| Compound | Symmetry | System | Functional | Electronic density of states near the Fermi level (within about 0.2 eV) [states/eV per atom] |
|---|---|---|---|---|
| orthorhombic TiNiGe2 | Pmn2_1 | -2.25% biaxial strain parallel to (001), zero out-of-plane strain | SCAN | 0.356 |
| monoclinic Pt2Pd2GeSi3 | Pm | 10 GPa | LDA | 0.240 |